First-principles data

We ran r2SCAN+U shifted to the HSE06 gap on TlBiCoF6 [P3] and found that its n$_{⊥c}$ (λ = 589 nm) is 1.75 and its refractive index n$_{c}$ at 589 nm is 1.70.

When NbTiZr$_{2}$N [No. 123] is calculated with r2SCAN, the width of the hyperbolic region is 0.00 eV and the average interband ε₂ between 800 and 2500 nm is 41.

When CoLa$_{7}$Cl$_{12}$ [No. 148] is calculated with r2SCAN+rVV10, the mean Bader basin volume V$_{Bader}$ of La is 23.9 Å³, the mean Bader basin volume V$_{Bader}$ of Co is 29.8 Å³ and the mean Bader basin volume V$_{Bader}$ of Cl is 35.6 Å³.

When SnTl$_{2}$Te$_{5}$ [No. 140] is calculated with r2SCAN+rVV10, the ε$_{1}$ at 633 nm is 12 and the imaginary dielectric function ε$_{2}$(633 nm) is 15.

When GaCrSc$_{2}$C [No. 123] is calculated with r2SCAN, the net magnetization is 0.00 Bohr magnetons per atom.

We ran r2SCAN on Au$_{8}$Pd$_{4}$Sr [No. 139] and found that its mean Bader basin volume V$_{Bader}$ of Sr is 17.4 Å³, its mean Bader basin volume V$_{Bader}$ of Pd is 15.8 Å³ and its mean Bader basin volume V$_{Bader}$ of Au is 19.8 Å³.

We ran r2SCAN+U on Ba2FeTeO6 [C2/m] and found that its hole eff. mass (5° from a) is 12 m₀ and its hole effective mass along b is 14 m₀.

When AgLa$_{2}$Si$_{2}$ [No. 127] is calculated with r2SCAN, the E$_{f}$ is -0.62 eV per atom.